Calculated properties

According to r2SCAN+rVV10//rev-vdW-DF2, Si3H8 adsorbed on Si-terminated tetragonal MoSi2(112) precovered with 3.6 (Cp) per nm² (1.65 nm² of surface per periodic cell) (remark: the same calculation in rev-vdW-DF2 missed its lab check on clean surfaces; the search may have missed a lower arrangement of the layer; the clean surface's cell may differ in width) has a shift in adsorption energy vs. the clean surface (positive if weaker) of 0.10 eV.
According to rev-vdW-DF2, CH2CH2I on O/Mo(110) at an O precoverage of 10.7 atoms/nm² (1.12 nm² of surface per periodic cell) (remark: this method missed its lab check on clean surfaces; the layer rearranges into a higher form than its reference, and a lower one may exist; an adsorbed state may be short-lived; the layer has a lower arrangement that the search missed) has a shift in adsorption energy vs. the clean surface (positive if weaker) of -0.02 eV.
At the RPBE//rev-vdW-DF2 level, SiH3CH3/C54-TiSi2(111) (Si-terminated, Si precoverage 8.8 nm⁻²) (1.36 nm² of surface per periodic cell) (remark: the same calculation in rev-vdW-DF2 missed its lab check on clean surfaces; it binds differently on the clean surface) shows a shift in adsorption energy vs. the clean surface (positive if weaker) of -0.02 eV.
According to rev-vdW-DF2, SiH2Cl2 adsorbed on Ni/Si-terminated NiSi(111) precovered with 1.9 Me-amd per nm² (1.54 nm² cell, Me-amd: N,N'-dimethylacetamidinate) (remark: this method missed its lab check on clean surfaces; an adsorbed state may be short-lived; the search may have missed a lower arrangement of the layer; the clean surface's cell may differ in width) has a shift in adsorption energy vs. the clean surface (positive if weaker) of -0.17 eV.
According to rev-vdW-DF2, SiCl4 adsorbed on (100)-oriented, Co/Si-terminated CoSi after prior adsorption of 3.4 CH2CHCH2 per nm² (1.17 nm² of surface per periodic cell) (remark: this method missed its lab check on clean surfaces; it binds differently on the clean surface) has a shift in adsorption energy vs. the clean surface (positive if weaker) of 0.26 eV.
According to rev-vdW-DF2, SiH3SiH2* on Mo3Si(110) (Si-terminated) with 8.9 Cl per nm² pre-adsorbed (1.35 nm² of surface per periodic cell) (remark: this method missed its lab check on clean surfaces; the layer rearranges into a higher form than its reference, and a lower one may exist; an adsorbate has partly split) has a shift in adsorption energy vs. the clean surface (positive if weaker) of 2.57 eV.
According to RPBE//rev-vdW-DF2, SiH3Cl* on NbSi2(10-12) (Si-terminated) with 16.3 F per nm² pre-adsorbed (1.53 nm² of surface per periodic cell) (remark: the same calculation in rev-vdW-DF2 missed its lab check on clean surfaces; the surface itself rearranges; an adsorbed state may be short-lived; it may split as it lands; the layer has a lower arrangement that the search missed; may include a further rebuilding of the surface; it binds differently on the clean surface) has a shift in adsorption energy vs. the clean surface (positive if weaker) of 0.37 eV.
At the RPBE//rev-vdW-DF2 level, SiH3Cl* on TaSi2(10-12) (Si-terminated) with 15.7 F per nm² pre-adsorbed (1.53 nm² of surface per periodic cell) (remark: the same calculation in rev-vdW-DF2 missed its lab check on clean surfaces; the surface itself rearranges; the layer rearranges into a lower form than its reference; an adsorbed state may be short-lived; it may split as it lands; the layer has a lower arrangement that the search missed; the search may have missed a lower arrangement of the layer; may include a further rebuilding of the surface; it binds differently on the clean surface) shows a shift in adsorption energy vs. the clean surface (positive if weaker) of 0.34 eV.
According to rev-vdW-DF2, Al(CH3)2 adsorbed on Al-terminated θ-CuAl2(001) precovered with 2.2 Me-amd per nm² (1.83 nm² cell, Me-amd: N,N'-dimethylacetamidinate) (remark: this method missed its lab check on clean surfaces; the layer has a lower arrangement that the search missed; the clean surface's cell may differ in width) has a shift in adsorption energy vs. the clean surface (positive if weaker) of -0.24 eV.
At the rev-vdW-DF2 level, CH3OH(ads) on Ru(10-15) at a preadsorbed dmpd coverage of 1.2 nm⁻² (1.69 nm² cell, dmpd: 2,4-dimethylpentadienyl) (remark: this method missed its lab check on clean surfaces; the clean surface's cell may differ in width) shows a shift in adsorption energy vs. the clean surface (positive if weaker) of 0.07 eV.
At the optB88-vdW//rev-vdW-DF2 level, CH3OH adsorbate on Ir(211) predosed with 1.6 hfac per square nanometre (1.82 nm² cell, hfac: hexafluoroacetylacetonate) (remark: the same calculation in rev-vdW-DF2 missed its lab check on clean surfaces; the clean surface's cell may differ in width) shows a shift in adsorption energy vs. the clean surface (positive if weaker) of -0.60 eV.
According to RPBE//rev-vdW-DF2, CoCl2 adsorbed on (110)-oriented, Al/Co-terminated CoAl after prior adsorption of 5.5 C2H5 per nm² (0.91 nm² of surface per periodic cell) (remark: the same calculation in rev-vdW-DF2 missed its lab check on clean surfaces; the layer rearranges into a higher form than its reference, and a lower one may exist; it may split as it lands; the search may have missed a lower arrangement of the layer) has a shift in adsorption energy vs. the clean surface (positive if weaker) of 1.70 eV.